Computed values

w-indium mononitride, carbon-on-nitrogen substitution (C_N) | hybrid DFT (HSE06) | nearest-neighbour C–In distance, charge state 0 2.18 Å | C off-site displacement, q = 0 0.04 Å | nearest-neighbour C–In distance, charge state -1 2.14 Å | C off-site displacement, q = -1 0.01 Å